Compound, Symmetry, Functional, ΔE_f [eV/atom]
Na₂AmO₂(BO₃), #63, r2SCAN, -2.42
Hf₄NbIn₃ intermetallic, #123, r2SCAN, -0.16
Nb₃WFe₈ intermetallic, #156, r2SCAN, 0.02
Nb₈PdSi₂Sb₄, #121, r2SCAN, -0.53
MnTi3Sb2(PO4)6, P1, r²SCAN+U, -2.51
FeZnGe4, I4/mcm, r2SCAN, 0.17
C₁₁H₁₆ClN₃O₆S₂, #2, r²SCAN+rVV10, -0.34
In₇Al intermetallic, #225, r2SCAN, 0.07
MgRhGe, P4/nmm, r2SCAN, -0.57
ScTiRh, P4/nmm, r2SCAN, -0.64
scandium hafnium zirconium nitride ScHf₂Zr₃N₆, #12, r2SCAN, -1.99
LaNiGe₂Si, #107, r2SCAN, -0.64
yttrium indium iodide YIn₄I₇, #12, r²SCAN+rVV10, -0.82
LaAc(AsO4)2, I-4m2, r2SCAN, -2.59
calcium cerium thorium arsenide Ca₂CeThAs₄, #10, r²SCAN+rVV10, -1.55
NaTi2O2(AsO4), C2/c, r2SCAN, -2.58
Mg₄NiCu₂ intermetallic, #166, r2SCAN, -0.04
Y3Ir2Ge2, Pbcm, r2SCAN, -0.99
Rb2Pu3O8(TeO3)2, P-1, r2SCAN, -2.24
titanium gallium oxide Ti₆Ga₂O, #225, r2SCAN, -0.95
palladium zinc selenide Pd₈ZnSe₂, #8, r2SCAN, -0.23
silver nickel fluoride Ag₃Ni₂F₇, #139, r²SCAN+U, -1.72
potassium cerium indium sulfide K₂Ce₂InS₆, #12, r²SCAN+rVV10, -1.70
MgPd₄Au intermetallic, #65, r2SCAN, -0.37